DFT results

Ag₂BGaSSe₃ (space group P1), (001)-plane biaxial strain: +1% | DFT (PBEsol) | strain-induced change in total energy: 0.871 meV per atom | mean biaxial stress (tension positive): 0.678 GPa
Ga₂SeTe₂ (space group Imm2), (001)-plane biaxial strain: +2% | DFT (LDA) | strain-induced change in total energy: 4.387 meV per atom | mean biaxial stress (tension positive): 1.306 GPa